MgLiCsS2(100) surface [I-4m2, tetragonal], 4.2-Å-thick slab; PET-OMAD-S (machine-learned potential); surface formation energy: 0.44 J/m2
CoPt [I41/amd], (001) surface, 9.4 Å film; DFT (PBEsol); surface formation energy: 2.52 J/m2
Al5As3Sb2 [R3m], (11-20) surface, 4.1 Å film; HSE06 hybrid DFT; surface formation energy: 0.54 J/m2
Rh3Ir(111) surface [Pm-3m, cubic], 10.9-Å-thick slab; PET-MAD-S 1.6 (machine-learned potential); surface formation energy: 2.35 J/m2